First-principles data

| Crystal | Space group | System | Functional | Calculated band gap [eV] | expt. |
|---|---|---|---|---|---|
| Ba4CaO5 | #87 | - | HSE06 | 3.52 | - |
| HgGeSe | #156 | - | HSE06 | 0.00 | - |
| Al2PSb | #26 | (001) plane strained biaxially by -0.5% | HSE06 | 1.46 | - |
| Y2ZnGeN4 | #82 | - | WC | 2.06 | - |
| HfO2 | #29 | shear strain of +3.6% between the [100] and [010] directions | HSEsol | 5.87 | unstrained HfO2 (phase not stated): band gap = 5.65 eV (300 K) |
| Sn4AsI5 | #12 | - | HSE06 | 0.67 | - |
| GeO2 | #72 | under an applied pressure of 6 GPa | HSE06+D3 | 4.60 | GeO2 (amorphous) at ambient pressure: optical gap = 5.63 eV |
| MgSc2SeSTe2 | P1 | on the lattice of MgIn2SeSTe2 | r²SCAN+SOC | 1.61 | - |
| Hf2GeAs3 | #115 | - | LDA | 0.00 | - |
| SnGe2C | #25 | - | LDA | 0.00 | - |
| ZrTaAg | #129 | - | HSEsol | 0.00 | - |
| KRbNaBiF6 | F-43m | on the lattice of KRbNaInF6 | N12-SX | 6.60 | - |
| TiRh2Ga | #123 | - | HSE06 | 0.00 | - |
| ZrCrN | #129 | - | HISS | 0.00 | - |
| AlIn2GaO6 | P-6m2 | - | HSE06 | 3.57 | - |
| BaSr2Ca2O5 | #12 | - | vdW-DF-cx | 2.92 | - |